| Compound | Method | Result |
|---|---|---|
| O-covered Lu(0001) under a strain of +8% | PET-MAD (a learned potential) | adsorption energy ΔE_O at θ = 1/4 ML -7.61 eV; differential E_ad of O (θ from 1/4 to 1/2 ML) -7.51 eV; energy of adsorption of additional oxygen from 1/2 up to 1 monolayer coverage -7.45 eV; wavenumber of the perpendicular mode of adsorbed O at 1/4 ML 142 1/cm |
| atomic oxygen on the Re monolayer supported on Os/Pt(111) at a strain of +2% | HSE06 (VASP) | adsorption energy ΔE_O at θ = 1/4 ML -3.69 eV; work-function change Δφ at 1/4 monolayer 0.17 eV |
| O-covered Mo(110) under a strain of -2% | PET-MAD (a learned potential) | adsorption energy ΔE_O at θ = 1/4 ML -5.04 eV; differential E_ad of O (θ from 1/4 to 1/2 ML) -4.73 eV; energy of adsorption of additional oxygen from 1/2 up to 1 monolayer coverage -4.10 eV; wavenumber of the perpendicular mode of adsorbed O at 1/4 ML 490 1/cm |
| oxygen on a monolayer of Ru on Pd on Ru(0001) at +5% strain | the mean of r2SCAN and BEEF-vdW | adsorption energy ΔE_O at θ = 1/4 ML -3.60 eV; wavenumber of the perpendicular mode of adsorbed O at 1/4 ML 400 1/cm; E(swapped) − E(unswapped) for the top two layers under oxygen -0.009 eV/atom |